Calculated properties

Ni substituting for Ge in Fe3Ge (Pm-3m) (1 in 8) was studied in r2SCAN+rVV10 (remark: doubtful), where its total spin moment m_s of the cell equals 60.8 Bohr magnetons.
Within Hartree-Fock, a neutral Ag vacancy defect in rhombohedral AgRuCa2O6 (R3, rhombohedral) (simulation box of 40 atoms) (remark: doubtful: the cell isn't fully relaxed) is found to have a total spin moment m_s of the cell of 3 Bohr magnetons and a largest on-site spin moment of 2.114 Bohr magnetons.
A substitutional Bi impurity at the Cd site in tetragonal CdCu2SiS4 (I-42m, tetragonal) (1 of 5 replaced) was studied in DFT (LDA), where its total spin moment m_s of the cell equals 1 Bohr magnetons and its largest on-site spin moment equals 0.218 Bohr magnetons.
Within DFT-r2SCAN, a substitutional Ag impurity at the Mg site (site 3 of 3) in rhombohedral ZnMg5O6 (R3, rhombohedral) (1 of 20 replaced) is found to have a total spin moment m_s of the cell of 1 Bohr magnetons and a largest on-site spin moment of 0.382 Bohr magnetons.
Within DFT-PBEsol, a substitutional Sb impurity at the Zn site in monoclinic Ti3Zn2O8 (C2/m, monoclinic) (1 of 4 replaced) (remark: doubtful: the moment doesn't fit the electron count, so bands are partly filled on this k-mesh) is found to have a total spin moment m_s of the cell of 0.875 Bohr magnetons and a largest on-site spin moment of 0.269 Bohr magnetons.
Within PBEsol+SOC, a substitutional Co impurity at the Ag site in orthorhombic AgNaO (Cmme, orthorhombic) (1 of 8 replaced) is found to have a total spin moment m_s of the cell of 1.998 Bohr magnetons, a largest on-site spin moment of 1.797 Bohr magnetons and a maximum absolute site-resolved orbital moment m_orb of 0.141 Bohr magnetons.
Within B1WC, Se substituting for As in Sr3As2 (C2/m) (1 in 14) (remark: doubtful) is found to have a total spin moment m_s of the cell of 1 Bohr magnetons.
Within HSE12s, a neutral O vacancy (next to 2 Bi) in Ba3FeBi2O9 (P-3m1) (30-atom cell) is found to have a total spin moment m_s of the cell of 8.444 Bohr magnetons and a largest on-site spin moment of 4.187 Bohr magnetons.
Ir substituting for Cu in 2H-YCuO2 (P63/mmc) (12.5% Ir) was studied in DFT-r2SCAN, where its total spin moment m_s of the cell equals 2 Bohr magnetons.
Neutral antisite W on the Te sublattice (site 3 of 3) in monoclinic ordered W0.25Mo0.75Se1.25Te0.75 (Pm, monoclinic) (simulation box of 24 atoms) was studied in r2SCAN+rVV10, where its total spin moment m_s of the cell equals 2 Bohr magnetons and its largest on-site spin moment equals 0.989 Bohr magnetons.
Within DFT-HSE06, a substitutional Sb impurity at the Fe site in orthorhombic Li2FeSiO4 (lithium iron silicate) (Pmn2_1, orthorhombic) (1 of 4 replaced) is found to have a total spin moment m_s of the cell of 11 Bohr magnetons and a largest on-site spin moment of 3.419 Bohr magnetons.
Within DFT-HSE06, a substitutional P impurity at the S site (site 2 of 3) in monoclinic ordered Cd0.6Zn0.4S (C2, monoclinic) (10% P doping) (remark: doubtful) is found to have a total spin moment m_s of the cell of 0.000 Bohr magnetons and a largest on-site spin moment of 0.001 Bohr magnetons.
Within DFT-r2SCAN, a substitutional Cs impurity at the Ba site (site 2 of 4) in monoclinic CrBa5N5 (C2/m, monoclinic) (1 of 20 replaced) is found to have a total spin moment m_s of the cell of 1 Bohr magnetons and a largest on-site spin moment of 0.038 Bohr magnetons.
Within MGGAC, a substitutional vanadium impurity at the Si site in orthorhombic CoCs2SiO4 (Cmc2_1, orthorhombic) (1 of 4 replaced) is found to have a total spin moment m_s of the cell of 11.01 Bohr magnetons and a largest on-site spin moment of 2.670 Bohr magnetons.
A neutral N interstitial in GaAl4B3N8 (Cm) (48-atom cell) was studied in DFT-PBEsol (remark: doubtful: the cell isn't fully relaxed), where its total spin moment m_s of the cell equals 1 Bohr magnetons and its largest on-site spin moment equals 0.224 Bohr magnetons.
A substitutional Mn impurity at the Hg site in cubic HgTe (mercuric telluride) (F-43m, cubic) (1 of 16 replaced) was studied in DFT-PBEsol, where its total spin moment m_s of the cell equals 4.926 Bohr magnetons and its largest on-site spin moment equals 4.175 Bohr magnetons.
Within PBEsol0, neutral antisite Al on the As sublattice in trigonal ordered Ga0.5Al0.5As0.5Sb0.5 (P3m1, trigonal) (simulation box of 36 atoms) is found to have a total spin moment m_s of the cell of 2 Bohr magnetons and a largest on-site spin moment of 0.091 Bohr magnetons.
A substitutional Mn impurity at the Mg site (next to 4 In and 8 Mg) in tetragonal ordered Mg3In0.5Al0.5 (P4/mmm, tetragonal) (1 of 24 replaced) was studied in DFT-HSE06 (remark: doubtful), where its total spin moment m_s of the cell equals 3.905 Bohr magnetons.
A neutral O vacancy defect (site 2 of 7) in triclinic CuBaP2O7 (P-1, triclinic) (simulation box of 44 atoms) was studied in r2SCAN+D3(BJ), where its total spin moment m_s of the cell equals 4 Bohr magnetons and its largest on-site spin moment equals 0.734 Bohr magnetons.
A substitutional Mn impurity at the W site in tetragonal CaWO4 (calcium tungsten oxide) (I4_1/a, tetragonal) (12.5% Mn doping) was studied in DFT-PBEsol, where its total spin moment m_s of the cell equals 1 Bohr magnetons and its largest on-site spin moment equals 0.727 Bohr magnetons.
A neutral Ti vacancy (5-fold site) in BaTi2AlO6 (Cm) (30-atom cell) was studied in TASK, where its total spin moment m_s of the cell equals 1 Bohr magnetons and its largest on-site spin moment equals 0.360 Bohr magnetons.
Within mBEEF, a neutral Ba vacancy defect in rhombohedral PdBa2Se (R-3m, rhombohedral) (simulation box of 28 atoms) (remark: doubtful) is found to have a total spin moment m_s of the cell of 2.001 Bohr magnetons.
A neutral Lu vacancy defect in NbLuSr2O6 double perovskite (simulation box of 40 atoms) was studied in DFT-r2SCAN, where its total spin moment m_s of the cell equals 3 Bohr magnetons and its largest on-site spin moment equals 0.515 Bohr magnetons.
Within r2SCAN+rVV10, a neutral Sc vacancy defect (site 1 of 4) in monoclinic Al2GaSc4N7 (Cm, monoclinic) (simulation box of 28 atoms) (remark: doubtful: the moment doesn't fit the electron count, so bands are partly filled on this k-mesh) is found to have a total spin moment m_s of the cell of 2.38 Bohr magnetons and a largest on-site spin moment of 0.390 Bohr magnetons.